{"formula": "uncovered GaP(110) substrate", "case": "recoil ejection of P from the surface, single trajectory, P bonded to 3 Ga atoms of the slab and 0.01 Å lower than the highest atom, given 8.15 eV of kinetic energy along the outward normal, 1.25 nm² supercell, T = 0 K", "xc": "r²SCAN molecular dynamics", "pull-back force on P at 88.89 fs [eV/Å]": 0.36}